DFT results

diamond cubic silicon (space group Fd-3m, no. 227), germanium–hydrogen complex (Ge_{Si}–Hᵢ), charge 0, spin 1/2, about C3v symmetry, nucleus: Si with 1 H at 1.58 Å and 3 Si at 2.32 Å, 3.29 Å from the atom with the most spin by r2SCAN on HSE06 geometries (remark: this charge is never the stable one; probably depends on the cell's size; the isotropic part lacks core polarization) → Fermi-contact hyperfine coupling a for silicon-29 -91.4 MHz, ²⁹Si anisotropic HFCC A_aniso (A∥ = A_iso + 2A_aniso) -18.9 MHz